Compound & Symmetry & System & Theory & Remark & Result \\
\hline
gallium nitride (GaN) & - & Al–Ca defect pair (AlGa–CaGa), charge +1, spin 1, about C1 symmetry, nucleus: N with 3 Ga at 1.96 to 1.98 Å and 1 Ca at 2.26 Å, 3.84 Å from the atom with the most spin & PBEsol on HSE06 geometries & - & ¹⁴N isotropic hyperfine coupling constant 5.55 MHz; axial part b of the ¹⁴N hyperfine interaction (A∥ = a$_{iso}$ + 2b) 8.48 MHz; ¹⁴N NQCC 0.42 MHz; ∫(ρ↑ − ρ↓) dV over the atom's Voronoi cell 0.373 electrons \\
single Cl atom inserted into amorphous W$_2$C & - & mean over cells & r2SCAN on a learned potential's geometries & a learned potential made the glass; too high, as those sites weren't relaxed in DFT & median relative energy of the remaining sites above the ground-state site 3.68 eV \\
niobium (Nb) & Im$\bar{3}$m & Ag substitutional (AgNb) & RPBE on r2SCAN geometries & not checked against measurements & heat of solution of Ag from bulk silver 0.53 eV \\
solid In2(C4H7O3)2(Me)4 (C4H7O3 has SMILES COC(=O)C(C)[O-]) & - & molecular crystal, space group P1, 1 formula unit per primitive cell & rev-vdW-DF2 & this method missed its lab check on differences between like compounds; melting and decomposition are ignored; this method overstates metal-organics' vapor pressures, on average over tenfold; a very soft mode may overstate the entropy and pressure; this functional's sublimation energies depend on the pseudopotentials & log10 of the vapor pressure in Pa at 25 °C -0.5; log10 of the vapor pressure in Pa at 75 °C 2.4; log10 of the vapor pressure in Pa at 125 °C 4.6; temperature giving 1 Torr saturation vapor pressure over the solid 342 K \\
rhombohedral LAO & R$\bar{3}$c & Mg–vacancy defect pair (MgAl–VO), charge +1, atom: Mg with 5 O at 1.90 to 1.97 Å, part of the defect & r2SCAN ΔSCF & such values missed their lab check, which had only other elements; the frozen core may make Mg's shifts 10 to 20% too large & Mg 2p binding energy minus that of magnesium substituting for aluminum in charge state -1 0.63 eV; initial-state contribution to the Mg 2p core-level shift relative to substitutional Mg on the Al site in charge state -1 0.66 eV; final-state screening term in ΔE$_B$(Mg 2p) relative to Mg_Al(q = -1) -0.03 eV \\
amorphous phase of In-Ga-Zn-O with 1:1:2 cation stoichiometry & - & O atom (bonded to 1 Ga and 2 Zn; to 1 Ga and 3 Zn without the defect; 2.87 Å from the defect) at an O vacancy holding two H (charge 0; as two H on metals; the missing O was bonded to 1 In, 1 Ga and 2 Zn; nearest metals In at 2.1 Å, Zn at 2.1 Å, Zn at 2.1 Å, Ga at 2.5 Å and Zn at 3.4 Å) & HSE06 on r2SCAN geometries & such values missed their lab check; a learned potential made the glass & ¹⁷O QCC (C_Q) 5.88 MHz \\
amorphous phase of In-Ga-Zn-O with 2:1:3 cation stoichiometry & - & metal with a share of the trapped electrons at an O vacancy holding one H (charge -1; with two electrons trapped on metals) & HSE06 on r2SCAN geometries & such values missed their lab check; a learned potential made the glass; most sites may ionize in a larger cell; some sites aren't minima in HSE06; some sites include a lasting rearrangement of the glass; most sites are probably less stable than at charge +1 & mean absolute ⁶⁷Zn quadrupolar coupling constant C_Q over 10 sites where that atom is Zn 22.7 MHz; smallest absolute ⁶⁷Zn quadrupole coupling constant C_Q among 10 sites occupied by Zn 13.2 MHz; largest absolute ⁶⁷Zn quadrupole coupling constant C_Q among 10 sites occupied by Zn 40.4 MHz; 1σ width of the distribution of zinc-67 quadrupolar coupling (C_Q) magnitudes over 10 Zn sites 8.6 MHz \\
gaseous MgH2 & - & name: magnesium dihydride & binary-encounter-Bethe (BEB) theory on G0W0 levels//ωB97X-D3(BJ) & not checked against measurements & total electron-impact ionization cross section at 70 eV 4.17 Å²; total electron-impact ionization cross section at 100 eV 3.68 Å²; total electron-impact ionization cross section at 200 eV 2.54 Å²; total electron-impact ionization cross section at 500 eV 1.34 Å²; total electron-impact ionization cross section at 1000 eV 0.778 Å² \\
Si$_2$Cl$_6$ adsorbed on hydroxylated wurtzite ZnO(0001) with 5.6 bridging OH per nm² & - & coverage 0.92 per nm², intact & r2SCAN+rVV10 & the slab has an unscreened polarization field; at best metastable, as a reacted form is lower in r2SCAN+rVV10; a bond of the surface opens & net atoms-in-molecules (Bader) charge on the adsorbate 0.00 e; change in vacuum level on adsorption 2.15 eV \\
low-cristobalite SiO$_2$(101) functionalized with 2.4 Me3SiO and 2.4 OH per square nanometre & - & one impact of a neutral 25 eV Ar atom, incident along the normal, aimed at a point 0.1 Å from the highest Si atom, on a line that passes 0.87 Å from H 2.2 Å above the top and 1.28 Å from C 1.2 Å above the top, slab at 0 K & r2SCAN molecular dynamics & one trajectory, not a mean & largest depth attained by Ar along the inward normal from the uppermost host atom (negative above it) -1.31 Å; minimum projectile–C distance along the trajectory 2.14 Å; minimum projectile–H distance along the trajectory 1.52 Å; minimum projectile–O distance along the trajectory 3.15 Å; minimum projectile–Si distance along the trajectory 1.64 Å \\
Al$_2$O$_3$/Si(001) interface & - & Al atom (bonded to 5 O at 1.77 to 2.04 Å; 2.6 Å from the defect's centre; 2.0 Å into the amorphous Al2O3 from the interface) at an O vacancy with added 2 H (charge 0; 0.2 Å into the Si from the interface) in a stack & r2SCAN ΔSCF on HSE06 geometries & atoms' shifts narrowly missed their lab check; one small model of the interface; includes a wider rearrangement of the stack; the frozen core made Al's shifts 12% off in test molecules & Al 2p chemical shift from the average binding energy in the bulk-like region of the amorphous Al$_2$O$_3$ in the absence of the defect -0.10 eV \\
amorphous In-Ga-Zn oxide (In:Ga:Zn = 10:1:1) & - & In atom (with a share of the trapped electrons; neighbours O at 2.09, 2.19 and 2.26 Å; nearest metal Ga at 2.71 Å; 2.02 Å from the defect) at an O vacancy holding one H (charge -1; as H on metal; the missing O was bonded to 4 In; nearest metals In at 2.0 Å, In at 2.5 Å, In at 2.5 Å, Ga at 2.7 Å and In at 3.2 Å) & LAK ΔSCF on r2SCAN geometries & not checked against measurements; a learned potential made the glass; it may ionize in a larger cell; metals trap two of the electrons, and in HSE06 such forms are almost never as stable as charge +1; includes a lasting rearrangement of the glass; without the cell's charged background, about 0.2 eV higher per unit of positive charge & XPS chemical shift ΔE$_b$ of the In 3d level relative to its mean in the defect-free film -0.58 eV \\
Si$_{0.5}$Ge$_{0.5}$(100), with OH on each dimer's Si and H on its Ge, on alternate sides of the row & - & band of the antisymmetric Mo-O stretch of O bonded to Mo (one mode per cell) at the reacting site after the step O-H* + MoO2Cl2 → O-MoO2Cl* + HCl, 1.2 nm² cell & rev-vdW-DF2 & one random arrangement of the alloy; the product may have lower forms & harmonic normal-mode frequency 929 cm-1 \\
a bilayer of ZrSSe (S-Zr-Se from the bottom) on ZrS2 in AbC AbC stacking & - & sites lettered from the bottom, anions in capitals, strained to a common lattice & LDA & not checked against measurements & van der Waals gap (distance between facing atomic planes) 2.766 Å; out-of-plane potential difference (top minus bottom, in vacuum) -38.9 mV; interlayer shear mode of rigid layers 20.8 cm-1; rigid-layer LBM frequency 43.4 cm-1 \\
GaAs(110), with one OH on each top Ga and one H on each top As & - & reaction O-H* + WF6 → O-WF5* + HF (first ligand exchange), 1.35 nm² cell & r2SCAN+rVV10 & - & d(H–F) at the TS (bond formed) 1.09 Å; d(W–O) at the TS (bond formed) 1.92 Å; transition-state interatomic distance of the O–H bond broken in the reaction 1.32 Å; transition-state interatomic distance of the W–F bond broken in the reaction 2.16 Å; lower bound on the TS imaginary frequency 726 cm-1 \\
a-InGaZnO$_4$ with 6.9 surface OH sites per nm² & - & band of the O-H stretch of hydrogen-bonded OH bonded to Ga and In (one mode per cell) at the reacting site after the step O-H* + TiCl4 → O-TiCl3* + HCl, 1.2 nm² cell & r2SCAN+rVV10 & one small patch, and a learned potential made the glass; the product may have lower forms & bond length averaged over the stretching bonds 0.973 Å; interatomic force constant along the bond axis, from the Cartesian Hessian 44.2 eV/Å²; H···Cl hydrogen-bond length 2.28 Å \\
monoclinic hafnia & - & Lu–Cu defect pair (Lu$_{\mathrm{Hf}}$–Cu$_{\mathrm{i}}$), charge -1, spin 1/2, about C1 symmetry, nucleus: Hf with 7 O at 2.08 to 2.30 Å and 1 Cu at 2.59 Å, 2.59 Å from the atom with the most spin & DD-PBE0 on HSE06 geometries & this charge is never the stable one & ∫(ρ↑ − ρ↓) dV over the atom's Voronoi cell 0.164 electrons \\
the reaction Rh(cod)(Cp)* → Rh(cyclo[CCHCHCHCH])(cod)* + H* on Rh(111) precovered with 7.6 CO per nm² & - & 1.57 nm² cell, cod: 1,5-cyclooctadiene & rev-vdW-DF2 & this method missed its lab check on clean surfaces' barriers; any barrier to entering the layer is left out & transition-state level on the energy profile, with the gas-phase reactant as zero -1.55 eV \\
amorphous In-Zn oxide (In:Zn = 2:1) & - & O atom (bonded to 2 In and 1 Zn; 3.79 Å from the defect) at interstitial H (charge -1; as a hydroxyl; nearest metals In at 2.4 Å, In at 2.5 Å, In at 2.6 Å, Zn at 2.6 Å and In at 2.9 Å) & LAK on r2SCAN geometries & such values missed their lab check; a learned potential made the glass; the structure isn't a minimum in HSE06; it may ionize in a larger cell; metals trap two of the electrons, and in HSE06 such forms are almost never as stable as charge +1; includes a lasting rearrangement of the glass & ¹⁷O QCC (C_Q) 4.12 MHz \\
the reaction SiH3Cl* → SiH2Cl* + H* on Co/Si-terminated CoSi(100) precovered with 1.3 iPr-amd per nm² & - & 1.56 nm² cell, iPr-amd: N,N'-diisopropylacetamidinate & RPBE//rev-vdW-DF2 & not checked against measurements; it may split as it lands & ΔE$_r$ (each adsorbed species calculated separately) -0.31 eV \\
Pt & Fm-3m & Br migration by the interstitial mechanism & r2SCAN + harmonic transition-state theory & not checked against measurements; run without spin, though r2SCAN would give the crystal moments; the small cell strains the interstitial, raising its energy; the small cell strains the saddle, raising its energy; most of the impurity would be trapped at vacancies, so a measured diffusivity would be lower & log10 of the diffusion coefficient in m²/s at 100 °C -12.9; log10 of the diffusion coefficient in m²/s at 400 °C -10.0; log10 of the diffusion coefficient in m²/s at 800 °C -8.6; apparent activation energy of the diffusion coefficient at 400 °C 0.48 eV; common logarithm of the diffusion frequency factor D₀ in m²/s at 400 °C -6.4 \\
HCOOH* dissociation to COOH* + H* on CH$_2$CHCH$_2$/Ir(211) with 1.8 CH$_2$CHCH$_2$ species/nm² & - & 1.09 nm² cell & RPBE//rev-vdW-DF2 & any barrier to entering the layer is left out & transition-state level on the energy profile, with the gas-phase reactant as zero -0.05 eV \\
a-Ga-Zn-O (cation ratio Ga:Zn = 5:1) & - & O atom (bonded to 3 Ga; 2.62 Å from the defect) (the lower in shift of 2 such) at interstitial H (charge -1; as H on metal; nearest metals Ga at 1.6 Å, Ga at 2.6 Å, Ga at 2.7 Å, Ga at 2.8 Å and Zn at 2.9 Å) & r2SCAN & not checked against measurements; a learned potential made the glass; usually not the lowest form at this charge; without the cell's charged background, about 0.2 eV higher per unit of positive charge; with the core hole its sign may differ & O 1s binding energy shift in the initial-state approximation, relative to the O mean in the pristine film -0.40 eV; initial-state O 1s core-level binding energy shift relative to the same atom in the defect-free structure -0.15 eV \\
amorphous phase of In-Ga-Zn-O with 3:2:1 cation stoichiometry & - & In atom (bonded to 6 O at 2.09 to 2.56 Å), defect-free, quenched sample 5 & r2SCAN with semicore states & such values missed their lab check, which had only other elements; a learned potential made the glass & ¹¹⁵In quadrupolar coupling constant C_Q -224 MHz \\